free-standing HfO2 slab (parent phase: polar orthorhombic Pca21, orientation: (011), cation layers: 8), top and bottom surfaces each losing 3 O per 37 Å² cell and gaining 2 F per O lost, polar direction c
functional: r²SCAN+rVV10
remark: not checked against measurements; the k-mesh can miss a band edge
electron affinity (polarization's positive face): 4.18 eV

free-standing (011) slab of monoclinic (P21/c) Hf0.5Zr0.5O2 with 8 cation layers, 1 × (2 N replacing 3 O) per 38 Å² on each of the two faces, Hf planes alternating with Zr planes
functional: HSE06 on r²SCAN+rVV10 geometries
remark: not checked against measurements; the k-mesh can miss a band edge
electron affinity (from the bulk band edge, face with the higher vacuum level): 0.57 eV
electron affinity (from the bulk band edge, face with the lower vacuum level): 0.53 eV